crystal, space group, system, functional, remark, result
clean Ru(0001), -, "F atom (bonded to Si, and to Ru of the surface) of intact adsorbed SiMe3F, coverage = 0.99/nm2", r²SCAN+rVV10, "at best metastable, as a reacted form is lower", internuclear distance of the fluorine-silicon bond 1.65 angstrom; adsorbate–surface F–Ru bond length 2.36 angstrom; vertical offset Δz from the highest non-H atom of the pre-adsorption surface 2.4 angstrom
bare AlN(10-10), -, "F atom (in F3Si; bonded to Si, and to Al of the surface) of reacted SiF4 (split into F3Si (on Al and N) and F (on Al)), coverage 1.08 per nm²", r²SCAN+rVV10, other products may be lower, internuclear distance of the fluorine-silicon bond 1.71 angstrom; adsorbate–surface F–Al bond length 1.91 angstrom; vertical offset Δz from the highest non-H atom of the pre-adsorption surface 1.6 angstrom
silicon (Si), -, "F–Pt complex (F_i–Pt_Si), defect charge -1, near-Cs geometry, strictly C1", r²SCAN, further local modes may be missing, "bond length r(F–Si) at the defect centre (64-site cell, one-point Brillouin-zone sampling) 1.639 angstrom; total magnetic moment (spin contribution) 0 Bohr magnetons"
clean TiN(100), -, "F atom (bonded to Si, and to Ti of the surface; one of 4 alike) of intact adsorbed SiF4, coverage = 0.86/nm2", r²SCAN+rVV10, -, internuclear distance of the fluorine-silicon bond 1.68 angstrom; adsorbate–surface F–Ti bond length 2.31 angstrom; vertical offset Δz from the highest non-H atom of the pre-adsorption surface 2.1 angstrom
4H-SiC, P63mc, "F on C's site, 4H polytype, charge -1, Cs symmetry", PBEsol at r²SCAN's lattice, -, length of the defect's F-Si bond 1.655 angstrom
α-cristobalite SiO2(101) surface with 4.9 F atoms per nm², -, "surface F atom (bonded to Si, and to Hf of the adsorbate; level with the adsorbate-free surface's top heavy atom) beside intact adsorbed HfCl4, coverage = 0.61/nm2", r²SCAN+rVV10, -, internuclear distance of the fluorine-silicon bond 1.60 angstrom; F(surface)-Hf(adsorbate) bond distance 2.56 angstrom
bare Pnma-NiSi(010) (shortest cell edge along b), -, "F atom (bonded to Si of the surface) of reacted hexafluorobutadiene (split into C4F5 (on Ni and Si) and F (on Si)), coverage = 0.89/nm2", r²SCAN+rVV10, "the thin slab distorts; the surface is metastable, as it has a lower form; other products may be lower", adsorbate–surface F–Si bond length 1.61 angstrom; vertical offset Δz from the highest non-H atom of the pre-adsorption surface 1.5 angstrom
"bare CoSi2(111), ending in a Si-Co-Si trilayer", -, "F atom (bonded to Si of the surface) of reacted hexafluorobutadiene (split into C4F5 (on Co and Si) and F (on Si)), coverage 0.91 per nm²", r²SCAN+rVV10, other products may be lower, adsorbate–surface F–Si bond length 1.60 angstrom; vertical offset Δz from the highest non-H atom of the pre-adsorption surface 1.6 angstrom